First-principles data

r2SCAN gives As1 Li1 Sr1 (Pnma) a formation enthalpy of -1.21 eV per atom. HSE06 gives Ba2LaTaO6 (C2/m) a formation enthalpy of -3.19 eV per atom. HSE06 predicts that Ga1 Ge1 Li1 O4 (Imma) has a formation enthalpy of -1.95 eV per atom. r2SCAN predicts that Co4 Ge6 Y1 (I-42m) has a formation enthalpy of -0.27 eV per atom.